intermetallic Y2PdGa (#225), (110) facet, 12.4 Å thin film / r2SCAN+D3(BJ)-ATM / N(E) within ~0.2 eV of EF: 0.719 states/eV per atom
lanthanum gallium telluride La2GaTe (#63), (001) facet, 17.4 Å thin film / DFT-r2SCAN / N(E) within ~0.2 eV of EF: 0.696 states/eV per atom
intermetallic V5WRu4 (#123) / DFT-r2SCAN / N(E) within ~0.2 eV of EF: 1.146 states/eV per atom
intermetallic TiTaAl (#194), (10-10) facet, 3.9 Å thin film / r2SCAN+rVV10 / N(E) within ~0.2 eV of EF: 1.036 states/eV per atom